Computed values

ordered W$_{0.5}$Mo$_{0.5}$Te$_{2}$ in P$\bar{6}$m2, point defect $\mathrm{Se_{Te}}$ (next to 3 Mo), site fraction 1/16 by TPSS → calculated maximum bandgap in the neighbourhood of the Fermi energy 0.780 eV, calculated HOMO-LUMO gap 0.780 eV